DFT results

HSE06 hybrid DFT predicts that Eu2W3O12(010) surface [No. 15] (outermost layer 4 O, subsurface 2 O, from the bulk band edges) has an electron affinity of 5.53 eV.